DFT results

When Pb6SiO8 (P63mc) is calculated with DFT-PBEsol, the electron effective mass is 0.39 m_e.
When lutetium orthotantalate (LuTaO₄) (Cmmm, No. 65) is calculated with DFT-PBE (remark: doubtful), the electron effective mass is 0.92 m_e.
When ordered W₀.₂₅Mo₀.₇₅S₂ (Imm2, No. 44) is calculated with GLLB-SC (remark: doubtful), the electron effective mass is 0.59 m_e.
We ran PBEsol+D3(BJ) on InGaAl2O6 (Cm) and found that its electron effective mass is 0.29 m_e.
When Bi₂OSeTe (R3m, No. 160) is calculated with PBE+D3(BJ), the electron effective mass is 0.21 m_e.
When a two-dimensional crystal of ordered Hf₀.₅Zr₀.₅S₂ (isotropic in-plane strain of +6%) is calculated with DFT (r2SCAN), the electron effective mass is 0.57 m_e.
When ZrSn₃S₈ (R3̄m, No. 166) (-2% [0001] uniaxial strain) is calculated with DFT-PBE, the electron effective mass is 0.47 m_e.
We ran DFT-PBE on AlSc₂Ga₃N₆ (P3m1, No. 156) and found that its electron effective mass is 0.43 m_e.